Task: estimate the HISS result for an O vacancy near the (11-20)-oriented 4H-SiC/SiO2 interface (a-SiO2 side, 1.7 Å from interface 2, site with 2 Si nearest neighbors) (remark: one site in one model; the carrier is trapped on other atoms nearby; the defect moves or rebonds away from this site; the same calculation in HSE06 missed its lab check).
Answer: effective correlation energy U_eff at charge state -1 0.39 eV

Q: What does r²SCAN+rVV10 give for a free-standing (110) film of 2 cation layers cut from non-polar orthorhombic (Pbcn) Hf0.5Zr0.5O2 (indexed on a 5.0 × 5.7 × 5.2 Å cell, Hf and Zr in alternate planes, bare) (remark: not checked against measurements; the film left that phase as it relaxed, and what it became depends on the search)?
A: The slab energy in excess of the bulk crystal divided by the total area of both surfaces is 1.606 J/m², the energy with respect to the bulk monoclinic (P21/c) phase is 1116.4 meV per cation and the magnitude of the vacuum-level offset between the two faces is 0.00 eV.